First-principles data

BiPtNi (space group P-3m1) by r2SCAN+rVV10 => magnetization M 0.1 μ_B/atom